Computed values

## PrAgPb (P6$_{3}$mc)
r2SCAN results
mean net atomic charge of Pr from Bader analysis: 1.48 e
mean net atomic charge of Ag from Bader analysis: -0.63 e
mean net atomic charge of Pb from Bader analysis: -0.85 e

## Hf2AsS2 (R-3m)
r²SCAN+rVV10 results
mean net atomic charge of Hf from Bader analysis: 1.99 e
mean net atomic charge of As from Bader analysis: -1.71 e
mean net atomic charge of S from Bader analysis: -1.14 e

## Hf$_{3}$Ti$_{2}$In$_{3}$ (P6$_{3}$/mcm)
r2SCAN results
mean net atomic charge of Hf from Bader analysis: 0.96 e
mean net atomic charge of Ti from Bader analysis: 1.00 e
mean net atomic charge of In from Bader analysis: -1.62 e

## K2AuTaS4 (Fddd)
r²SCAN+rVV10 results
mean net atomic charge of K from Bader analysis: 0.84 e
mean net atomic charge of Au from Bader analysis: 0.02 e
mean net atomic charge of Ta from Bader analysis: 1.98 e
mean net atomic charge of S from Bader analysis: -0.92 e

## Ag4Bi3GeTe8 (R-3m)
r²SCAN+rVV10 results
mean net atomic charge of Ag from Bader analysis: 0.22 e
mean net atomic charge of Bi from Bader analysis: 0.74 e
mean net atomic charge of Ge from Bader analysis: 0.45 e
mean net atomic charge of Te from Bader analysis: -0.45 e

## Ni$_{2}$CoTeO$_{6}$ (R3)
r²SCAN+U results
mean net atomic charge of Ni from Bader analysis: 1.34 e
mean net atomic charge of Co from Bader analysis: 1.45 e
mean net atomic charge of Te from Bader analysis: 3.36 e
mean net atomic charge of O from Bader analysis: -1.25 e

## Hf$_{2}$InN (R$\bar{3}$m)
r2SCAN results
mean net atomic charge of Hf from Bader analysis: 1.47 e
mean net atomic charge of In from Bader analysis: -0.91 e
mean net atomic charge of N from Bader analysis: -2.02 e

## CsHoSnCl$_{6}$ (P312)
r²SCAN+rVV10 results
mean net atomic charge of Cs from Bader analysis: 0.90 e
mean net atomic charge of Ho from Bader analysis: 2.12 e
mean net atomic charge of Sn from Bader analysis: 1.37 e
mean net atomic charge of Cl from Bader analysis: -0.73 e

## Ag2Ta2(P2O7)3 (P63/m)
r2SCAN results
mean net atomic charge of Ag from Bader analysis: 0.79 e
mean net atomic charge of Ta from Bader analysis: 3.18 e
mean net atomic charge of P from Bader analysis: 3.89 e
mean net atomic charge of O from Bader analysis: -1.49 e

## La$_{2}$ScZn (Imm2)
r2SCAN results
mean net atomic charge of La from Bader analysis: 0.54 e
mean net atomic charge of Sc from Bader analysis: 0.50 e
mean net atomic charge of Zn from Bader analysis: -1.57 e

## Tb2Fe2Si2C (C2/m)
r2SCAN results
mean net atomic charge of Tb from Bader analysis: 1.61 e
mean net atomic charge of Fe from Bader analysis: -0.12 e
mean net atomic charge of Si from Bader analysis: -0.75 e
mean net atomic charge of C from Bader analysis: -1.46 e

## Ca$_{3}$HfZr$_{2}$N$_{6}$ (C2/m)
r2SCAN results
mean net atomic charge of Ca from Bader analysis: 1.43 e
mean net atomic charge of Hf from Bader analysis: 2.37 e
mean net atomic charge of Zr from Bader analysis: 2.32 e
mean net atomic charge of N from Bader analysis: -1.88 e

## RhPdSi$_{2}$ (Pmc2$_{1}$)
r2SCAN results
mean net atomic charge of Rh from Bader analysis: -0.85 e
mean net atomic charge of Pd from Bader analysis: -0.63 e
mean net atomic charge of Si from Bader analysis: 0.74 e

## C$_{12}$H$_{8}$O$_{2}$ (P2$_{1}$/c)
r²SCAN+rVV10 results
mean net atomic charge of C from Bader analysis: 0.13 e
mean net atomic charge of H from Bader analysis: 0.10 e
mean net atomic charge of O from Bader analysis: -1.17 e

## Mg6PdSb2 (P-62m)
r2SCAN results
mean net atomic charge of Mg from Bader analysis: 1.50 e
mean net atomic charge of Pd from Bader analysis: -4.02 e
mean net atomic charge of Sb from Bader analysis: -2.50 e

## Cs$_{3}$Mn$_{3}$V$_{4}$O$_{16}$ (P$\bar{1}$)
r²SCAN+U results
mean net atomic charge of Cs from Bader analysis: 0.91 e
mean net atomic charge of Mn from Bader analysis: 1.87 e
mean net atomic charge of V from Bader analysis: 2.27 e
mean net atomic charge of O from Bader analysis: -1.09 e